Formula, Symmetry, Functional, Remark, Highest Γ-point phonon frequency [1/cm]
BaCdF4, "R-3m, rhombohedral", SevenNet-0 (machine-learned potential), without LO-TO splitting, 323